Calculated properties

| Formula | Theory | Cohesive energy [eV per atom] |
|---|---|---|
| sylvanite (AgAuTe4) | DFT-r2SCAN | 2.65 |